{"formula": "IGZO", "sg": "P2/m", "case": "Hg-on-Ga substitution, with its cations ordered, net spin 0 μB at charge +1 and 1 μB at charge 0", "xc": "DFT-HSE06", "total mass-weighted distortion ΔQ (+1/0) [amu^½ Å]": 1.66, "maximum atomic displacement between charge states +1 and 0 [angstrom]": 0.14}
{"formula": "one Nb atom on free-standing pristine monolayer 1H-WS2", "case": "where it lands, in a periodic sheet of 81 atoms", "xc": "r2SCAN+rVV10", "energy of the highest occupied state referenced to the atom-side vacuum level [eV]": -4.26, "LUMO energy referenced to vacuum at the atom-bearing face [eV]": -3.57}
{"formula": "O vacancy close to the interface between SiO2 and 4H-SiC(11-20)", "case": "0.6 Å into the amorphous SiO2 from interface 2, at a site bonded to 1 C + 1 Si", "xc": "DFT-HSE06", "remark": "one site in one model", "net spin polarization N↑ − N↓ in charge state +1 [Bohr magnetons]": 1, "minimum C-Si distance across the vacancy (q = +1) [angstrom]": 3.67, "largest Hirshfeld-projected spin on any one atom, an C atom, charge state +1 [Bohr magnetons]": 0.60}
{"formula": "dissociation of aqueous [Ge(H2O)4]²⁺ into [Ge(OH)(H2O)3]⁺ and H⁺", "xc": "ωB97M-V/C-PCM//B3LYP-D4 with no outer waters and a literature proton hydration energy", "remark": "the same calculation in ωB97M-V/SMD missed its lab check", "negative base-10 logarithm of the acid dissociation constant at 25 °C": -16.0}